First-principles data

crystal & case & method & remark & infrared intensity (per cell, field normal to the surface) [km/mol] \\
\hline
α-cristobalite SiO2(101) with 4.9 single silanols per nm² & band of the antisymmetric In-C stretch of CH3 bonded to In (one mode per cell) at the reacting site after the step O-H* + InMe3 → O-InMe2* + CH4, 1.6 nm² cell & PBEsol & not checked against measurements; the product may have lower forms & 0.0 \\
otherwise H-passivated Si(001)-(2×1) surface & band of the bend of SiH bonded to Ge and two Si (2 modes per cell) at the reacting site after the step Cl* + H* → HCl(g) (with one atom from each of two neighbouring top atoms that aren't dimerised (SiH-Cl and GeH-H); each site atom also has an outer H), simulation cell of 2.4 nm² & PBEsol & not checked against measurements; the product may have lower forms & 0.1 \\